At the RPBE//r2SCAN+rVV10 level, the reaction H* + H* → H2(g) (recombinative desorption; both atoms leave one Si atom) with both atoms from the first of two neighbouring top atoms that aren't dimerised (SiH-H and SiH-H) on H-covered Si(001)-2×1, strained by −3.0% in its plane (2.22 nm² cell) (remark: r2SCAN+rVV10 missed its lab check on barriers) shows an energy barrier of 1.77 eV, a reverse activation barrier measured from the adsorbed final state of 0.54 eV and a maximum uphill energy along the full pathway through desorption, from any state to any later one of 1.87 eV.
According to HSE06-D3(BJ)//r2SCAN+rVV10 with a ωB97M-V cluster correction, the etch step (*O)2SiF2 + CHF3(g) → (*O)SiF3 + *OCHF2 (CHF3 breaking the Si-O back bond; once the site has reacted with 1 HF) on amorphous SiO2 with 4.1 OH per nm² (at the Si that starts bonded to F at 1.57, F at 1.58, O at 1.60 and O at 1.61 Å, whose 1.61 Å bond breaks, 1.45 nm² cell) (remark: r2SCAN+rVV10 missed its lab check on barriers; one patch of a glass that a learned potential made; one site of one small amorphous model; the saddle may be that of another motion; the surface is metastable, as it has a lower form) has an energy barrier from the adsorbed reactants to the transition state of 2.51 eV, a transition-state energy relative to the separated reactants of 2.18 eV, a back-reaction barrier of 2.50 eV and an overall Ea (max. rise from any state to a later state) of 2.51 eV.
According to HSE06-D3(BJ)//r2SCAN+rVV10, the reaction Hf-N-H* + AlCl3 → Hf-N-AlCl2* + HCl (next cycle's ligand exchange; following N-H* + HfCl4 → N-HfCl3* + HCl and then N-HfCl3* + NH3 → N-HfCl2(NH2)* + HCl and then N-HfCl2(NH2)* + NH3 → N-HfCl(NH2)2* + HCl and then N-HfCl(NH2)2* + NH3 → N-Hf(NH2)3* + HCl; the grafted Hf is bonded to one N and two NH2 of the surface) on β-Si3N4 (0001) surface with NH2 and NH densities of 6.0 and 6.0 nm⁻², respectively (1.50 nm² supercell) (remark: r2SCAN+rVV10 missed its lab check on barriers; the saddle may be that of another motion) has an activation barrier from the adsorbed state of 1.27 eV, a transition-state energy relative to the separated reactants of -2.08 eV, a reverse reaction barrier measured from an intermediate of 0.53 eV and a maximum uphill energy along the full pathway through desorption, from any state to any later one of 1.73 eV.